| crystal | case | functional | remark | gallium-69 contact hyperfine constant [MHz] | ⁶⁹Ga anisotropic hyperfine parameter b (A∥ = a + 2b) [MHz] |
|---|---|---|---|---|---|
| GaN | Mg(Ga)-Mg(Ga) complex, charge -1, spin 1/2, about Cs symmetry, nucleus: Ga with 4 N at 1.93 to 1.95 Å, 1.93 Å from the atom with the most spin, mean of 2 alike | DD-PBE0 on HSE06 geometries | the isotropic part lacks core polarization | -90.4 | -1.84 |